First-principles data

[hybrid DFT (HSE06)] Ta2W4CN5 (space group P3m1, #156), Ti-on-W substitution (Ti_W) (site 1 of 4), doped with 6.25% titanium: N(E) within ~0.4 eV of E_F = 0.269 states/eV per atom
[rVV10] Ta2Se (space group P4/nmm, #129), Zn-on-Ta substitution (Zn_Ta) (14-fold site), 1 out of 16: N(E) within ~0.4 eV of E_F = 0.591 states/eV per atom
[rVV10] TaSn2SSe5 (space group Cm, #8), neutral Li in an interstitial position (Li_i), supercell of 27 atoms: N(E) within ~0.4 eV of E_F = 0.308 states/eV per atom
[DFT (r2SCAN)] W4Mo5 (space group I4/mmm, #139), vanadium-on-W substitution, doped with 25% vanadium: N(E) within ~0.4 eV of E_F = 0.488 states/eV per atom
[hybrid DFT (HSE06)] Nb4SnC2P (space group P-6m2), In substituting for Sn, 1 in 4: N(E) within ~0.4 eV of E_F = 0.353 states/eV per atom
[DFT (r2SCAN)] ZrVPt6 (space group P4/mmm, #123): N(E) within ~0.4 eV of E_F = 0.584 states/eV per atom, spin polarisation of the electronic states near the Fermi level = 42.27 %, largest local spin magnetic moment μ_spin = 1.793 μ_B
[DFT (LDA)] SrCuGe3 (space group Fmm2, #42): N(E) within ~0.4 eV of E_F = 0.233 states/eV per atom
[DFT-PBEsol] MoSiC2 (space group R3m, #160), neutral C vacancy (V_C) (next to 3 Mo and 1 Si), supercell of 32 atoms: N(E) within ~0.4 eV of E_F = 0.404 states/eV per atom
[TM] Mg2InBi (space group P4/mmm, #123): N(E) within ~0.4 eV of E_F = 0.404 states/eV per atom
[DFT (r2SCAN)] VRh2Ga (space group I4/mmm, #139), neutral Ga antisite on the vanadium site (Ga_V), supercell of 32 atoms: N(E) within ~0.4 eV of E_F = 0.600 states/eV per atom, spin polarisation of the electronic states near the Fermi level = 44.94 %, total spin magnetic moment of the cell = 5.889 μ_B, largest local spin magnetic moment μ_spin = 0.912 μ_B
[DFT-PBEsol] SrIn5 (space group P6/mmm), neutral Sr-on-In antisite (14-fold site), 36-atom cell (remark: doubtful): N(E) within ~0.4 eV of E_F = 0.529 states/eV per atom
[DFT (r2SCAN)] Pd13Al9 (space group P-3m1, #164), In-on-Al substitution (In_Al) (site 1 of 3), 1 out of 18: N(E) within ~0.4 eV of E_F = 0.299 states/eV per atom